Simulation summary

Ru vacancy (V_Ru) in amorphous Ru50Ti50, site-averaged by RPBE on r2SCAN geometries (remark: not checked against measurements; a learned potential made the glass; sites were chosen for an easy hop of the host's atom) => vacancy migration barrier via a neighboring Ru atom 0.67 eV
a vacancy of Ru in amorphous Ru72B28, mean over sites by r²SCAN (remark: not checked against measurements; a learned potential made the glass; sites were chosen for an easy hop of the host's atom) => vacancy migration barrier via a neighboring Ru atom 0.79 eV